crystal & case & functional & remark & ¹¹⁵In quadrupolar coupling constant C_Q [MHz] \\
\hline
underdense amorphous InGaZnO$_{4}$ of density 5.53 g/cm³ & In atom (bonded to 5 O; 3.88 Å from the defect) at an O vacancy holding one H (charge +1; as H on metal; the missing O was bonded to 1 In, 1 Ga and 1 Zn; nearest metals Ga at 1.7 Å, Zn at 2.0 Å, In at 2.3 Å, Ga at 2.8 Å and Ga at 3.3 Å) & HSE06 on r2SCAN geometries & such values missed their lab check, which had only other elements; a learned potential made the glass; includes a lasting rearrangement of the glass & 226 \\